* monoclinic vanadium tetrafluoride (P2<sub>1</sub>/c, monoclinic): r2SCAN+U+rVV10 constant-volume specific heat (Cv, 298 K) 0.776 J/g·K
* monoclinic monopotassium phosphoramidate (P2<sub>1</sub>/c, monoclinic): r²SCAN constant-volume specific heat (Cv, 298 K) 0.850 J/g·K
* orthorhombic EuIBr (Pnma, orthorhombic): r2SCAN+rVV10 constant-volume specific heat (Cv, 298 K) 0.205 J/g·K
* scheelite-type sodium periodate: r²SCAN constant-volume specific heat (Cv, 298 K) 0.542 J/g·K
* B2 Cu1 O6 Sr2 (C2/m): r²SCAN constant-volume specific heat (Cv, 298 K) 0.527 J/g·K
* tetragonal Li<sub>4</sub>UO<sub>5</sub> (lithium uranium oxide) (I4/m, tetragonal): r²SCAN constant-volume specific heat (Cv, 298 K) 0.571 J/g·K
* orthorhombic ordered Hg<sub>0.5</sub>Zn<sub>0.5</sub>Se (Pna2<sub>1</sub>, orthorhombic): r2SCAN+rVV10 constant-volume specific heat (Cv, 298 K) 0.226 J/g·K
* triclinic PdAuF<sub>6</sub> (palladium gold fluoride) (P-1, triclinic): r2SCAN+rVV10 constant-volume specific heat (Cv, 298 K) 0.400 J/g·K